Calculated properties

Q: What does DFT-PBEsol give for GeSiW [P4/nmm]?
A: The average volume per atom is 14.1 Å³ per atom.

Task: estimate the DFT-PBE result for RhIrAl2 [P4/mmm].
Answer: average volume per atom 13.6 Å³ per atom